{"formula": "amorphous InGaZnO4 of low density (5.53 g/cm³)", "case": "Ga atom (bonded to 4 O; 3.50 Å from the defect) at interstitial H (charge -1; as a hydroxyl; nearest metals Ga at 2.4 Å, Zn at 2.5 Å, Zn at 2.5 Å, Zn at 2.9 Å and Ga at 3.1 Å)", "xc": "LAK on r2SCAN geometries", "remark": "such values missed their lab check; a learned potential made the glass; it may ionize in a larger cell; metals trap two of the electrons, and in HSE06 such forms are almost never as stable as charge +1; includes a lasting rearrangement of the glass", "nuclear quadrupole coupling constant C_Q of ⁷¹Ga [MHz]": 15.8}
{"formula": "gas-phase reaction Ge(NEt2)4 + NH3 → Ge(NH2)(NEt2)3 + HNEt2", "xc": "r2SCAN-D4//PBE0-D3(BJ)", "remark": "not checked against measurements; the barrier from the reactants' complex may be much higher", "single-step enthalpy of the transition state relative to separated reactants at 298 K [kJ/mol]": 126.7}
{"formula": "non-crystalline In–Ga–Zn oxide with [In]:[Ga]:[Zn] = 1:3:6", "case": "H atom (neighbours Zn at 1.62 Å (which has 3 O), Zn at 1.89 Å (4 O); nearest O at 2.65 and 2.88 Å) at an O vacancy holding one H (charge 0; as H on metal; the missing O was bonded to 2 Ga and 2 Zn; nearest metals Zn at 1.8 Å, Zn at 2.2 Å, Ga at 2.7 Å, Ga at 3.1 Å and Ga at 3.4 Å)", "xc": "HSE06 on r2SCAN geometries", "remark": "not checked against measurements; a learned potential made the glass; this form is never the stable one in HSE06", "A_iso(¹H) [MHz]": 3.2, "¹H hyperfine coupling tensor principal component (smallest in magnitude) [MHz]": 2.4, "principal hyperfine parameter A_ii of ¹H (second largest in magnitude) [MHz]": 2.6, "largest-magnitude principal value of the ¹H hyperfine tensor [MHz]": 4.7}
{"formula": "reaction Ir(cod)* + O* → Ir(cyclo[CCH2CH2CHCHCH2CH2CH])* + OH* on Ir(111)", "case": "cod: 1,5-cyclooctadiene", "xc": "RPBE//rev-vdW-DF2", "reaction barrier referenced to the separately adsorbed reactants [eV]": 1.44}
{"formula": "hexagonal La2O3", "sg": "P-3m1", "case": "Co on La's site, in its lowest form at each charge", "xc": "r2SCAN", "remark": "not checked against measurements", "acceptor ionization energy (−/0) [eV]": 1.77, "pressure coefficient of ε(0/-1) − E_V [meV/GPa]": 2, "rate of change with pressure of E_C − E_T for the (0/-1) level [meV/GPa]": 0}
{"formula": "methylated amorphous SiO₂ with 2.8 × 10¹⁴ Si-CH₃/cm² and 1.4 × 10¹⁴ OH/cm² (SiOCH model)", "case": "reaction OH* + iPrOH → OiPr* + H2O (iPrOH = isopropanol), 1.45 nm² cell, gas at 10 Pa", "xc": "transition-state theory on optB88-vdW//r2SCAN+rVV10", "remark": "not checked against measurements; one patch of a glass that a learned potential made; the slab may have a lower form", "common logarithm of k_des in s⁻¹ for the volatile product at 250 °C": 13.0}
{"formula": "hydroxylated β-Ga2O3(010), with 5.8 terminal OH and 5.8 bridging OH per nm²", "case": "reaction O-H* + TiCl4 → O-TiCl3* + HCl (first ligand exchange), 1.37 nm² cell", "xc": "ωB97M-V//r2SCAN+rVV10", "remark": "not checked against measurements", "adsorption energy before reaction, E(adsorbed) − E(separated) [eV]": -1.87, "ΔE_rxn from the separated reactants to the separated products, at the most favourable site found [eV]": -1.58}
{"formula": "Ni₂Si", "sg": "Pnma", "case": "random distribution of Ni on the Si sublattice, 3.1 per 100 lattice sites, or 9% of the Si sites, atoms at rest, averaged over directions", "xc": "PBEsol + Kubo-Greenwood", "remark": "not checked against measurements", "electrical resistivity in the T → 0 limit [μΩ cm]": 61.5, "ratio of residual resistivity ρ_0 to defect content [μΩ cm per % of sites]": 20}
{"formula": "MgO", "sg": "Fm3̄m", "case": "Mnᵢ", "xc": "DD-RSH-CAM", "remark": "a lower state may be missing; this method missed its lab check", "minimum stable charge state [e]": 0.00}
{"formula": "antipolar orthorhombic (Pbca) HfO2 with Mn on 3.12% of the cation sites and compensating vacancies on 1.56% of the O sites", "case": "stress-free, one quasi-random Hf31MnO63 cell", "xc": "LDA", "remark": "not checked against measurements", "smallest of the three pseudocubic lattice parameters [angstrom]": 4.946, "intermediate axis length of the pseudocubic unit cell [angstrom]": 5.013, "long-axis lattice parameter of the pseudocubic cell [angstrom]": 5.173}
{"formula": "a shorted capacitor of wurtzite Al0.67Sc0.33N (0001) between C-ended TiC(111) electrodes", "case": "8 cation planes thick, ordered alloy with zigzag chains of the rarer cation, rock-salt TiC strained to fit the film, single domain", "xc": "r2SCAN+rVV10", "remark": "not checked against measurements; the electrode is strained by up to 7.1%; an electrode reconstructed; an interface reacted; a band edge is near the Fermi level in r2SCAN+rVV10, so carriers may spill into the film", "zero-field out-of-plane polarisation of the structure at the film centre, referenced to the layered hexagonal structure [μC/cm2]": 96.7, "electric displacement D at the film center [μC/cm2]": 92.3}
{"formula": "Se(NH₂)⁻ + NH₂ channel of dissociative attachment to Se(NH₂)₂ in the gas phase", "xc": "r2SCAN-D4//ωB97X-D3(BJ)", "remark": "not checked against measurements", "thermochemical threshold E_th(0 K) [eV]": 0.86}
{"formula": "amorphous In-Ga-Zn oxide (In:Ga:Zn = 2:3:1)", "case": "36 Ga atoms, defect-free, quenched sample 1", "xc": "LAK on r2SCAN geometries", "remark": "such values missed their lab check; a learned potential made the glass", "absolute gallium-71 quadrupolar coupling C_Q averaged over all gallium atoms [MHz]": 16.1, "mean absolute ⁷¹Ga quadrupolar coupling constant C_Q over the 27 sites coordinated by 4 O atoms [MHz]": 16.4, "mean absolute ⁷¹Ga quadrupolar coupling constant C_Q over the 9 sites coordinated by 5 O atoms [MHz]": 15.4}
{"formula": "the second transition state in the aqueous cleavage of the Si-O bond of Si(CH3)2F-OSiH3 (a cluster model of a low-k organosilicate) by water", "case": "3 further explicit waters, in pure water, associative path; at this point: Si-O breaks and H transfer", "xc": "B3LYP-D4/C-PCM", "d(Si–O) for the bond to the leaving group [angstrom]": 1.954, "imag. freq. (abs. value) [1/cm]": 294}
{"formula": "gaseous ZrBr4⁻", "case": "doublet, anion of: zirconium tetrabromide", "xc": "ωB97X-D3(BJ)", "r(Zr-Br) (center to ligand) [angstrom]": 2.559, "smallest ∠(Br–Zr–Br) [deg]": 102, "maximum bond angle θ(Br-Zr-Br) [deg]": 124}
{"formula": "gas-phase dissociation AuMe(CNMe) → Au(CNMe) + CH3", "case": "CNMe: methyl isocyanide", "xc": "ωB97M-V//ωB97X-D3(BJ)", "remark": "not checked against measurements", "D_0 [eV]": 3.48}
{"formula": "gas-phase dissociative electron attachment e⁻ + AlMe2(OMe) → AlMe(OMe)⁻ + CH3", "xc": "ωB97M-V//ωB97X-D3(BJ)", "remark": "not checked against measurements", "thermochemical threshold E_th(0 K) [eV]": 2.47}
{"formula": "amorphous Ga-Zn oxide (Ga:Zn = 5:1)", "case": "Ga atom (bonded to 5 O; 3.88 Å from the defect) at an O vacancy holding two H (charge +2; as one H on metal and a hydroxyl; the missing O was bonded to 2 Ga and 2 Zn; nearest metals Ga at 1.8 Å, Zn at 2.2 Å, Ga at 2.3 Å, Zn at 2.5 Å and Ga at 3.2 Å)", "xc": "r2SCAN", "remark": "not checked against measurements; a learned potential made the glass; without the cell's charged background, about 0.2 eV higher per unit of positive charge; with the core hole its sign may differ", "Ga 1s BE shift (initial state only) vs. mean Ga BE of the defect-free film [eV]": -0.01, "Ga 1s BE shift (initial state only, same atom, defective minus pristine) [eV]": -0.02}
{"formula": "TiO₂(110) (rutile, initially clean) + 7.8 HBr(ads) per nm²", "case": "removal of one surface atom as H2O(g), 1.15 nm² cell", "xc": "HSE06//r2SCAN+rVV10", "remark": "not checked against measurements; an upper bound; sensitive to the slab's thickness", "removal energy at the easiest site found, with any ligands taken from the surface [eV]": 0.66}
{"formula": "formation of SiH₂ISiCl₂I from SiH₂I₂ and SiCl₂ via gas-phase insertion", "xc": "transition-state theory with Eckart tunneling on PBE0-D3(BJ)//ωB97X-D3(BJ)", "remark": "the same calculation in ωB97M-V missed its lab check on rates; may be far slower at low pressure", "log₁₀[k_∞(100 °C)/(cm³ molec⁻¹ s⁻¹)]": -16.4, "log₁₀[k_∞(200 °C)/(cm³ molec⁻¹ s⁻¹)]": -16.1, "log₁₀[k_∞(300 °C)/(cm³ molec⁻¹ s⁻¹)]": -15.9, "log₁₀[k_∞(400 °C)/(cm³ molec⁻¹ s⁻¹)]": -15.8}
{"formula": "amorphous Si4O5N2", "case": "reaction Si-N + NH3 → Si-NH2 + H-N of one molecule with one Si-N bond, at one 1.81 Å bond picked for a low transition state, with the attacked Si bonded to 2 O and 2 N, and the leaving N to 3 Si at angles of 86° and 150° to the bond", "xc": "r2SCAN+rVV10", "remark": "not checked against measurements; a learned potential made the glass; other bonds change too", "ΔE(free molecule + empty glass → pre-reaction complex) [eV]": -0.97}
{"formula": "electron-impact ion-pair formation from gas-phase TeCl₄ giving TeCl₃⁺ and Cl⁻", "xc": "PBE0-D3(BJ)//ωB97X-D3(BJ)", "remark": "not checked against measurements", "thermochemical threshold E_th(0 K) [eV]": 6.81}
{"formula": "substitutional Ge on the Ga site at the 180° domain wall lying in the (101̄0) plane of wurtzite GaN", "case": "the zigzag inversion boundary IDB*, charge +1, one defect per 99 Å² of wall", "xc": "PBEsol on r2SCAN+rVV10 geometries", "remark": "not checked against measurements; uncorrected for its images' field, which can attract the wall", "defect binding energy at the domain wall, where positive values favor binding [eV]": 0.100, "defect energy offset between the two domains, magnitude [eV]": 0.000}
{"formula": "clean (1̄11) face of ZrO₂ in the monoclinic phase", "case": "surface Zr atom (bonded to 6 O, and to F and C of the adsorbate; 1.2 Å below the adsorbate-free surface's top heavy atom) beside reacted hexafluorobutadiene (split into C4F4 (on O and Zr) and 2 × F (on Zr)), coverage 0.75 per nm²", "xc": "PBEsol ΔSCF on r2SCAN+rVV10 geometries", "remark": "its lab check passed, but had no case like this; its calibration, in a metal, may not carry over; other products may be lower; less sure for a transition metal in a compound", "zirconium 3d5/2 ionisation energy referred to the adsorbate-free surface's vacuum level after calibration against a single measured line [eV]": 186.42}
{"formula": "clean Ru(0001)", "case": "reaction BCl3 → BCl2* + Cl* (dissociative adsorption), 1.01 nm² cell", "xc": "RPBE//r2SCAN+rVV10", "remark": "r2SCAN+rVV10 missed its lab check on barriers", "ΔE‡ (from the adsorbed state) [eV]": 0.04, "transition state energy with respect to the isolated reactants [eV]": -0.19, "ΔE‡_rev [eV]": 0.82}
{"formula": "second transition state in the aqueous cleavage of the Ge-H bond of Ge(SiH3)F2-H (a cluster model of SiGe) by F⁻", "case": "3 further explicit waters, etchant at 1 mol/L, associative path; at this point: Ge-O forms, Ge-H breaks and 3 H transfers", "xc": "ωB97M-V/SMD//B3LYP-D4", "Wiberg bond index of the Ge–H bond to the leaving group": 0.43, "partial charge on the central Ge from IAO population analysis [e]": 1.30, "charge of the departing H atom in the intrinsic atomic orbital basis [e]": -0.27, "WBI of the forming Ge–O bond": 0.59}
{"formula": "non-crystalline In–Ga–Zn oxide with [In]:[Ga]:[Zn] = 2:1:1", "case": "O atom (neighbours Zn at 1.93 Å (which has 4 O), In at 2.09 Å (4 O), In at 2.29 Å (5 O), Zn at 2.42 Å (5 O); 2.71 Å from the defect) at an O vacancy (charge +2; the missing O was bonded to 2 In and 1 Ga; nearest metals In at 2.2 Å, Ga at 2.7 Å, Zn at 2.7 Å, In at 2.7 Å and Zn at 3.0 Å)", "xc": "r2SCAN ΔSCF", "remark": "not checked against measurements; a learned potential made the glass; without the cell's charged background, about 0.2 eV higher per unit of positive charge", "core-electron binding energy shift ΔCEBE of O 1s from the O mean in the defect-free film [eV]": 0.31}
{"formula": "RhAl", "sg": "Pm3̄m", "case": "unsupported (100) film with a thickness of 0.74 nm, made, 5 atomic layers, both faces Al-terminated, 300 K, current along [011]", "xc": "r2SCAN", "remark": "not checked against measurements; magnetic here, unlike the bulk, perhaps spuriously; functionals differ widely on its moments", "ballistic conductance per unit width for a Fermi level shift of -0.2 eV [G₀/nm]": 5.42, "ballistic conductance per unit width for a Fermi level shift of -0.1 eV [G₀/nm]": 5.95, "ballistic conductance per unit width for a Fermi level shift of +0.1 eV [G₀/nm]": 6.28, "ballistic conductance per unit width for a Fermi level shift of +0.2 eV [G₀/nm]": 6.88}
{"formula": "an isolated pair of neutral K and W atoms", "case": "lowest electronic state found, relative to the separate atoms", "xc": "scalar-relativistic r2SCAN", "remark": "not checked against measurements; lacks spin-orbit coupling, which matters here", "interatomic potential at 1.6 Å [eV]": 12.77, "interatomic potential at 1.8 Å [eV]": 5.876, "interatomic potential at 2 Å [eV]": 2.690, "interatomic potential at 2.2 Å [eV]": 1.097, "interatomic potential at 2.4 Å [eV]": 0.182, "interatomic potential at 2.6 Å [eV]": -0.368}
{"formula": "TiSi₂", "sg": "Fddd", "case": "unsupported (010) film with a thickness of 0.41 nm, made, with a the shortest axis and c the longest, 6 atomic layers, both faces Si-terminated and cut 0.72 Å above the next Ti layer, 300 K, current along [10-1]", "xc": "RPBE on rescaled r2SCAN geometries", "remark": "not checked against measurements; partly reconstructed from the ideal cut; very sensitive to the Fermi level", "ballistic-limit G/W [G₀/nm]": 1.37, "area-normalized ballistic conductance [×10¹⁵ S/m²]": 0.255, "(G_bal/A)/(G_bal/A)_bulk": 0.443, "conductivity normalised by its bulk value at the same constant τ": 0.177}
{"formula": "the reaction Mo(N(CH3)2)2(NH2)* → Mo(N(CH3)2)2* + NH2* on Mo/N-terminated β-Mo2N(001)", "xc": "rev-vdW-DF2", "remark": "this method puts whole depositions too far uphill", "energy change of the surface reaction, each species adsorbed on its own [eV]": -0.15}
{"formula": "the reaction Ni(Me-amd)* → Ni* + Me-amd* on Ni(111)", "case": "Me-amd: N,N'-dimethylacetamidinate", "xc": "RPBE//rev-vdW-DF2", "remark": "this method puts whole depositions too far uphill", "energy change of the surface reaction, each species adsorbed on its own [eV]": 0.19}